Simulation summary

We ran DFT-LDA on Cd5Mg3S8 (Pm, monoclinic) and found that its atomic volume is 23.2 A^3/atom.